amorphous HfO2 on amorphous InGaZnO4, O atom (bonded to 2 Hf at 1.98 Å with an angle of 169°; 1.0 Å from the defect's centre; 2.4 Å into the amorphous HfO2 from the interface) at an O vacancy (charge 0; 1.9 Å into the amorphous HfO2 from the interface) in a stack by HSE06 (remark: one small model of the interface; includes a wider rearrangement of the stack; atoms move off their sites; the carrier is trapped on other atoms nearby) => intrinsic-atomic-orbital (IAO) charge of O (ground state) -0.77 e
copper (100) (clean starting surface, added chlorine coverage 1.0 nm⁻²), recoil ejection of Cu from the surface, kick along the outward normal to the Cu atom, which has 8 Cu-Cu and 1 Cu-Cl bonds to the surface and lies 1.67 Å below the highest atom, 1.01 nm² cell at 0 K by r2SCAN => mean length of its Cu-Cu bonds to the surface (before the kick) 2.53 Å, length of its Cu-Cl bond to the surface (before the kick) 2.46 Å, Bader charge of the kicked Cu (before the kick) 0.12 e, mean Bader charge of the Cl bonded to it (before the kick) -0.58 e, mean Bader charge of the Cu bonded to it (before the kick) 0.03 e
a Si dangling bond (backed by two Si and one O) with added Cl near the interface of HfO2/SiO2 on Si(001), 0.5 Å into the Si from interface 4, the lower (001) face of Si against SiO2 by r2SCAN (remark: one site in one model; the site was built around H, so may be tight; a lower structure may be missing; not checked against measurements) => binding energy (positive if bound) relative to a free Cl atom (charge 0 before and after) 4.48 eV, binding energy (positive if bound) relative to a free Cl atom (Fermi level at the VBM of Si) 4.48 eV, binding energy (positive if bound) relative to a free Cl atom (Fermi level at mid-gap of Si) 4.48 eV, binding energy (positive if bound) relative to a free Cl atom (Fermi level at the CBM of Si) 4.48 eV
bare Pd(111), O atom (bonded to 3 Pd of the surface) of adsorbed atomic O, coverage 0.95 per nm² by RPBE ΔSCF on r²SCAN+rVV10 geometries (remark: not checked against measurements) => core-level O 1s binding-energy shift (relative to O bonded to 2 H in gaseous H2O, after adding the adsorbate-free surface's work function) -5.23 eV
the reaction Ru(dmbd)(CO)3* → Ru(CH3C(CH2)C(CH2)CH2)(CO)3* + H* on Ru(10-15), dmbd: 2,3-dimethylbutadiene by harmonic transition-state theory on RPBE//rev-vdW-DF2 (remark: it probably has a faster way to split) => log10 of the forward rate constant in s⁻¹ (200 °C) 6.9, log10 of the forward rate constant in s⁻¹ (300 °C) 7.9, log10 of the forward rate constant in s⁻¹ (400 °C) 8.6, log10 of the backward rate constant in s⁻¹ (300 °C, per site at unit coverages) 8.4, log10 of the reaction probability per collision from the gas (300 °C) 0.0
clean (10-10)-oriented AlN surface, B atom (in B2H6; bonded to 3 H, and to N of the surface) of reacted B2H6 (rearranged), coverage 1.08 per nm² by r²SCAN+rVV10 (remark: other products may be lower) => shortest bond length B-H 1.20 Å, longest bond length B-H 1.39 Å, bond length B-N (to the surface) 1.51 Å, height above the adsorbate-free surface's top heavy atom 1.3 Å
gas-phase ligand-exchange reaction WO(CH3)Cl3 + Al(CH3)3 → WO(CH3)2Cl2 + Al(CH3)2Cl by ωB97M-V on a saddle from the learned potential OrbMol-v2 (remark: not checked against measurements; DFT didn't confirm this saddle) => transition-state electronic energy relative to the separated reactants (singlet path, step 1 of 2) -36.4 kJ/mol
theta-Al2O3 (C2/m), Al-site vacancy adjacent to an interstitial H atom (V_Al–H_i), charge +1, spin 3/2, on the Al site with 4 O at a mean 1.77 Å, about Cs symmetry, nucleus: O with 3 Al at 1.80 to 1.94 Å, 3.0 Å from the atom with the most spin, mean of 2 alike by DD-PBE0 on HSE06 geometries => isotropic ¹⁷O hyperfine coupling a -16.1 MHz, axial ¹⁷O hyperfine coupling b (A∥ = a + 2b) -27.2 MHz, quadrupole coupling eQVzz/h of ¹⁷O -7.04 MHz, net spin on the atom (in its Voronoi cell) 0.493 electrons